Computed values

scalar-relativistic ωB97M-V predicts that an isolated pair of neutral N and As atoms (lowest electronic state found, head-on collision, by centre-of-mass energy) (remark: not checked against measurements) has a r_min(E = 1000 eV) of 0.3884 Å and a r_min(E = 3000 eV) of 0.2432 Å.
PBEsol ΔSCF on HSE06 geometries gives an Al atom (bonded to 5 O at 1.75 to 2.07 Å; 2.2 Å from the defect's centre; 2.9 Å into the amorphous Al2O3 from the interface) at an O vacancy (charge +2; 5.2 Å into the amorphous Al2O3 from the interface) in a stack of a-Al2O3/a-InGa3Zn2O8 stack (remark: atoms' shifts narrowly missed their lab check; one small model of the interface; the frozen core made Al's shifts 12% off in test molecules) an Al 2p BE shift (reference: mean peak position inside the amorphous Al2O3, defect absent) of 1.13 eV, an initial-state component of the Al 2p binding-energy shift, referenced to the average peak position inside the pristine a-Al2O3 of 1.17 eV and an Al 2p binding energy shift arising from final-state effects, relative to the average line inside the amorphous Al2O3 in the absence of the defect of -0.04 eV.
r2SCAN predicts that Pt on Si's site in alpha-quartz SiO2 [P3221] has a platinum Bader net charge at a total defect charge of +2 of 1.86 e, a platinum Bader net charge at a total defect charge of 0 of 1.51 e, a platinum Bader net charge at a total defect charge of -1 of 1.25 e, a platinum Bader net charge at a total defect charge of -2 of 0.85 e and a platinum Bader net charge at a total defect charge of -4 of -0.11 e.
ωB97M-V//ωB97X-D3(BJ) gives the gas-phase dissociation Ti(OEt)2⁺ → Ti(OEt)⁺ + OEt (remark: not checked against measurements; a structure keeps a stray imaginary mode) a ΔE_diss(0 K) of 4.59 eV.
a mean-field microkinetic model on r2SCAN+rVV10//rev-vdW-DF2 (worse than guessing on published processes) gives thermal ALD of Rh on Rh(111) from RhF6, then Si2H6 (doses: 10 Pa for 2 s then 100 Pa for 10 s, with 5 s purges) (remark: this model missed its lab check; some by-products' volatility is assumed; saturation is unsure, as dense layers rebuild the surface; the slab's lower magnetic state isn't used; self-limited growth) a net growth per cycle (GPC) of Rh at 300 °C of 9.1 atoms/nm² and a net growth per cycle (GPC) of Rh at 400 °C of 9.2 atoms/nm².
r2SCAN predicts that H at an interstitial site next to a substitutional Ge impurity (H_i–Ge_Si) in Si (charge +1, nearly C3v symmetry, local vibrational mode: the only one, an asymmetric Si-H-Ge stretch) (remark: the structure may be metastable in r2SCAN; rough, as the stretch pulls hard on its neighbours) has a mode frequency (harmonic) of 2115 cm-1, a vibrational wavenumber in the harmonic approximation using a cell with 64 sites and a single k point of 2119 cm-1 and a harmonic vibrational frequency of the deuterated defect (H → D) of 1504 cm-1.
r2SCAN + spin-orbit coupling + Boltzmann transport with a constant mean free path predicts that Zr3Al3C5 [P63/mmc, no. 194] (r2SCAN structure) (remark: the same calculation in r2SCAN missed its lab check; so anisotropic that a polycrystal's value can lie far from the mean; numerically unsure, as it hardly conducts in one direction) has an initial slope dρ_H/dB of the ordinary Hall resistivity for B ∥ a at 295 K (negative if electron-like) of -4.75 ×10⁻¹⁰ m³/C, a low-field ordinary Hall coefficient R_H at 295 K for B ∥ c of -6.34 ×10⁻¹⁰ m³/C and a 295 K ordinary Hall coeff. (low field, avg. over directions, − for electrons, + for holes) of -5.28 ×10⁻¹⁰ m³/C.
ωB97M-V//ωB97X-D3(BJ) gives the reaction As(SH)2(g) + e⁻ → As(SH)⁺(g) + SH⁻(g) + e⁻ (remark: not checked against measurements) a thermodynamic energy threshold E_thr at 0 K of 8.39 eV.